Calculated properties

bilayer of H-WSTe (S-W-Te from the bottom) on MoSe2 in AbA AbA stacking, stacking listed bottom to top, anions in uppercase, layers strained to a common in-plane lattice constant by optB86b-vdW (remark: not checked against measurements; sensitive to the choice of valence shells) => relative energy with respect to AbA BcB stacking 81.75 meV per unit cell, interlayer spacing d (between the facing atomic planes) 3.698 Å
bilayer of H-WSTe (S-W-Te from the bottom) on WSe2 with its upper layer shifted 7/12 of the cell's long diagonal from AbA AbA stacking, sites lettered from the bottom, anions in capitals, strained to a common lattice, AbA BcB is at 1/3 by r²SCAN+rVV10 (remark: not checked against measurements) => relative energy with respect to AbA BcB stacking 13.92 meV per unit cell, interlayer spacing d (between the facing atomic planes) 3.222 Å, electrostatic potential step Δφ across the slab (vacuum above minus below) 1448.6 mV
midpoint geometry between the AbA-BcB and AbA-CaC stacking orders of R-type bilayer WSe₂, in-plane lattice strained +1% along both axes, site letters run upward, cations lowercase and anions uppercase by DFT-LDA (remark: not checked against measurements) => relative energy with respect to AbA BcB stacking 19.53 meV per unit cell, interlayer spacing d (between the facing atomic planes) 3.200 Å
midpoint geometry between the AbA-BcB and AbA-CaC stacking orders of R-type bilayer MoS₂, in-plane lattice strained -4% along both axes, site letters run upward, cations lowercase and anions uppercase by HSE06-D3(BJ) on r²SCAN+rVV10 geometries (remark: not checked against measurements; sensitive to the layer spacing, which this method didn't relax) => relative energy with respect to AbA BcB stacking 21.62 meV per unit cell
a bilayer of WSSe (S-W-Se from the bottom) midway between AbA BcB and AbA CaC stacking, sites lettered from the bottom, anions in capitals by r²SCAN+rVV10 (remark: not checked against measurements) => relative energy with respect to AbA BcB stacking 16.71 meV per unit cell, interlayer spacing d (between the facing atomic planes) 3.311 Å, electrostatic potential step Δφ across the slab (vacuum above minus below) 1369.8 mV
bilayer of WSSe (Se-W-S from the bottom) on MoSSe (S-Mo-Se from the bottom) midway between AbA BcB and AbA CaC stacking, stacking listed bottom to top, anions in uppercase, layers strained to a common in-plane lattice constant by HSE06-D3(BJ) on r²SCAN+rVV10 geometries (remark: not checked against measurements; sensitive to the layer spacing, which this method didn't relax) => relative energy with respect to AbA BcB stacking 25.11 meV per unit cell
bilayer of MoSSe (Se-Mo-S from the bottom) on MoSe2 with its upper layer shifted 1/6 of the cell's long diagonal from AbA AbA stacking, sites lettered from the bottom, anions in capitals, strained to a common lattice, AbA BcB is at 1/3 by r²SCAN+rVV10 (remark: not checked against measurements) => relative energy with respect to AbA BcB stacking 42.11 meV per unit cell, interlayer spacing d (between the facing atomic planes) 3.629 Å, electrostatic potential step Δφ across the slab (vacuum above minus below) -733.1 mV
a bilayer of WSSe (S-W-Se from the bottom) on WSe2 with its upper layer shifted 7/12 of the cell's long diagonal from AbA AbA stacking, sites lettered from the bottom, anions in capitals, strained to a common lattice, AbA BcB is at 1/3 by r²SCAN+rVV10 (remark: not checked against measurements) => relative energy with respect to AbA BcB stacking 13.04 meV per unit cell, interlayer spacing d (between the facing atomic planes) 3.258 Å, electrostatic potential step Δφ across the slab (vacuum above minus below) 680.6 mV
a bilayer of WSSe (Se-W-S from the bottom) on MoSe2 in AbA CaC stacking, sites lettered from the bottom, anions in capitals, strained to a common lattice by r²SCAN+rVV10 (remark: not checked against measurements) => relative energy with respect to AbA BcB stacking -1.22 meV per unit cell, interlayer spacing d (between the facing atomic planes) 3.299 Å, electrostatic potential step Δφ across the slab (vacuum above minus below) -630.7 mV, interlayer shear phonon frequency with the layers treated as rigid 15.4 cm^-1, rigid-layer breathing mode frequency 27.1 cm^-1, net number of electrons transferred per unit area from the lower layer to the upper layer -2.23 ×10¹² cm⁻²
on-top (AbA AbA) configuration of parallel double-layer WS₂, in-plane lattice strained +2% along both axes, site letters run upward, cations lowercase and anions uppercase by r²SCAN+rVV10 (remark: not checked against measurements) => relative energy with respect to AbA BcB stacking 70.10 meV per unit cell, interlayer spacing d (between the facing atomic planes) 3.730 Å
on-top (AbA AbA) configuration of parallel double-layer MoSe₂, in-plane lattice strained -2% along both axes, site letters run upward, cations lowercase and anions uppercase by rev-vdW-DF2 (remark: not checked against measurements; sensitive to the choice of valence shells) => relative energy with respect to AbA BcB stacking 70.09 meV per unit cell, interlayer spacing d (between the facing atomic planes) 3.788 Å
bilayer of MoSSe (S-Mo-Se from the bottom) on MoSSe (Se-Mo-S from the bottom) with its upper layer shifted 5/12 of the cell's long diagonal from AbA AbA stacking, sites lettered from the bottom, anions in capitals, AbA BcB is at 1/3 by r²SCAN+rVV10 (remark: not checked against measurements) => relative energy with respect to AbA BcB stacking 9.01 meV per unit cell, interlayer spacing d (between the facing atomic planes) 3.131 Å, electrostatic potential step Δφ across the slab (vacuum above minus below) -41.9 mV
a parallel bilayer of H-MoTe2 midway between AbA BcB and AbA CaC stacking, at -2% biaxial strain, sites lettered from the bottom, anions in capitals by DFT-LDA (remark: not checked against measurements) => relative energy with respect to AbA BcB stacking 23.00 meV per unit cell, interlayer spacing d (between the facing atomic planes) 3.567 Å
parallel bilayer of MoSe2 on WSe2 midway between AbA BcB and AbA CaC stacking, stacking listed bottom to top, anions in uppercase, layers strained to a common in-plane lattice constant by HSE06-D3(BJ) on r²SCAN+rVV10 geometries (remark: not checked against measurements; sensitive to the layer spacing, which this method didn't relax) => relative energy with respect to AbA BcB stacking 30.80 meV per unit cell
parallel bilayer of WS2 on MoS2 midway between AbA BcB and AbA CaC stacking, stacking listed bottom to top, anions in uppercase, layers strained to a common in-plane lattice constant by RPA@PBEsol on r²SCAN+rVV10 geometries (remark: not checked against measurements; sensitive to the layer spacing, which this method didn't relax) => relative energy with respect to AbA BcB stacking 12.19 meV per unit cell
bilayer of H-MoSTe (S-Mo-Te from the bottom) on MoSe2 midway between AbA BcB and AbA CaC stacking, stacking listed bottom to top, anions in uppercase, layers strained to a common in-plane lattice constant by HSE06-D3(BJ) on r²SCAN+rVV10 geometries (remark: not checked against measurements; sensitive to the layer spacing, which this method didn't relax) => relative energy with respect to AbA BcB stacking 35.91 meV per unit cell